Simulation summary

cubic ordered RbGa₀.₅Al₀.₅F₃ (space group Fm-3m) | r2SCAN (remark: without LO-TO splitting) | highest Γ-point phonon frequency 542 1/cm